Simulation summary

With GFN1-xTB (tight binding), we obtain for In4NP3 [R3m, No. 160] ((0001) biaxial strain, ε = +1%) an energy relative to the unstrained cell of 1.655 meV/atom and a mean in-plane stress, positive in tension of 1.140 GPa.
Calculations on AlGa3PAs3 [Pmm2, No. 25] ((001) biaxial strain, ε = +3%) with DFT (r2SCAN) yield an energy relative to the unstrained cell of 15.04 meV/atom and a mean in-plane stress, positive in tension of 3.495 GPa.
With DFT (r2SCAN), we obtain for ZnGaInO4 [R3m, No. 160] ((10-10) biaxial strain, ε = +0.5%) an energy relative to the unstrained cell of 0.409 meV/atom and a mean in-plane stress, positive in tension of 1.222 GPa.
With SOGGA, we obtain for GeSi10C [P3m1, No. 156] (ε_biax = -3% in the (0001) plane, all other strains zero) an energy relative to the unstrained cell of 25.42 meV/atom and a mean in-plane stress, positive in tension of -7.544 GPa.
With PET-OMAD-S (machine-learned potential), we obtain for gamma-Si3N4 [Fd-3m, No. 227] (ε_[001] = +0.8%, uniaxial) an energy relative to the unstrained cell of 0.708 meV/atom and a uniaxial stress, positive in tension of 3.381 GPa.
Calculations on InGa5P5Sb [P3m1] (+2.4% biaxial strain in the (0001) plane, other dimensions held) with SevenNet-0 (machine-learned potential) yield an energy relative to the unstrained cell of 10.66 meV/atom and a mean in-plane stress, positive in tension of 2.899 GPa.
With DFT (r2SCAN), we obtain for ordered Ga0.75Al0.25N [P3m1, No. 156] ((0001) biaxial strain, ε = -2.4%) an energy relative to the unstrained cell of 19.84 meV/atom and a mean in-plane stress, positive in tension of -11.96 GPa.
With DFT (PBEsol), we obtain for Cd3Ca2Se4Te [Cm, No. 8] (ε_[100] = +1.5%, uniaxial) an energy relative to the unstrained cell of 1.268 meV/atom and a uniaxial stress, positive in tension of 1.087 GPa.
Calculations on Ag2Pt5Pd [Immm, No. 71] (ε_[001] = +1.6%, uniaxial) with EAM (force field) yield an energy relative to the unstrained cell of 1.331 meV/atom and a uniaxial stress, positive in tension of 1.740 GPa.
Calculations on palmierite-type Nb2Ba3O8 ((0001) biaxial strain, ε = -2.4%) with DFT (PBEsol) yield an energy relative to the unstrained cell of 6.115 meV/atom and a mean in-plane stress, positive in tension of -2.487 GPa.
Calculations on rock-salt PbS (applied [110]–[001] shear of +4.5%) with rev-vdW-DF2 yield an energy relative to the unstrained cell of 3.470 meV/atom and a shear stress of 0.907 GPa.
With DFT (PBEsol), we obtain for GaBP2 [R3m, No. 160] (ε_biax = +3% in the (0001) plane, all other strains zero) an energy relative to the unstrained cell of 21.47 meV/atom and a mean in-plane stress, positive in tension of 6.931 GPa.
With PBEsol+D3(BJ), we obtain for AuCsF6 [R-3m, No. 166] ((0001) biaxial strain, ε = +1%) an energy relative to the unstrained cell of 0.004 meV/atom and a mean in-plane stress, positive in tension of 0.420 GPa.
With DFT (r2SCAN), we obtain for 2H-SiC [P63mc] (+1% uniaxial strain along [11-20]) an energy relative to the unstrained cell of 1.592 meV/atom and a uniaxial stress, positive in tension of 4.994 GPa.
Calculations on ordered Ga0.25Al0.75N [Amm2, No. 38] (ε_[100] = +2%, uniaxial) with DFT (PBEsol) yield an energy relative to the unstrained cell of 3.828 meV/atom and a uniaxial stress, positive in tension of 5.720 GPa.
Calculations on B5P3AsSb [R3m, No. 160] (applied [1-100]–[0001] shear of +5.4%) with DFT (PBEsol) yield an energy relative to the unstrained cell of 13.13 meV/atom and a shear stress of 5.695 GPa.